First-principles data

Q: What does HSE12s give for a (100) thin film of V2MnPd8 (film thickness ~13 Å, plane indexed on the ordered lattice, Au replacing the outermost Pd atoms)?
A: The DOS near E_F (about ±0.2 eV) is 0.287 states/eV per atom, the spin polarization ratio near the Fermi energy is -3.60 % and the largest single-site spin moment (m_max) is 4.588 Bohr magnetons.

Task: estimate the DFT-HSE06 result for a (101)-oriented surface of rutile-type CaCl2 (d_slab = 3.5 Å).
Answer: valence band maximum below the vacuum level 7.5 eV

Q: What does DFT-HSE06 give for the neutral O self-interstitial in Cu4In3AlO8 in C2/m (supercell size: 32 atoms) (remark: doubtful)?
A: The calculated width of the largest electronic gap close to E_F is 0.840 eV.

Q: What does PET-OMAD-S (machine-learned potential) give for Pb3SeSTe in C2/c?
A: The E_f is -0.5 eV per atom.

Q: What does r2SCAN+SOC give for a neutral Sr vacancy in Sr2CaAu2 in P4/mbm (supercell size: 40 atoms)?
A: The DOS near E_F (about ±0.4 eV) is 0.575 states/eV per atom.

Task: estimate the DFT-r2SCAN result for a (10-10)-oriented surface of Ca2Mg3Ir in P6_3/mmc (d_slab = 5.1 Å).
Answer: electron work function 2.8 eV

Task: estimate the TM result for a neutral As vacancy (site 3 of 5) in ordered Ga0.4Al0.6As in Cm (supercell size: 30 atoms) (remark: doubtful: the moment doesn't fit the electron count, so bands are partly filled on this k-mesh).
Answer: calculated width of the largest electronic gap close to E_F 0.681 eV and calculated E_LUMO − E_HOMO 0.000 eV

Task: estimate the DFT-PBEsol result for a (110)-oriented surface of MnPt2Al in P4/mmm (d_slab = 4.0 Å) (remark: not the ground state).
Answer: net magnetic moment μ 1.1 μ_B/atom

Task: estimate the DFT-r2SCAN result for Fe incorporated on the Sn sublattice (site 2 of 2) in HgZnSn2Sb4 in I-4 (substituted fraction x = 1/8).
Answer: substitutional energy 1.4 eV

Q: What does r2SCAN+rVV10+SOC give for neutral H at an interstitial site in Sr2MgIr4Ge3 in P-4m2 (supercell size: 30 atoms)?
A: The DOS near E_F (about ±0.4 eV) is 0.359 states/eV per atom.

Task: estimate the DFT-HSE06 result for Ag4Zn3 in P6/mmm (remark: doubtful: the cell's symmetry or starting geometry may have kept it from a lower structure).
Answer: DOS near E_F (about ±0.4 eV) 0.298 states/eV per atom

Q: What does r2SCAN+D3(BJ)-ATM give for In3Al2As3Sb2 in Imm2?
A: The electron effective mass m* is 0.06 m₀.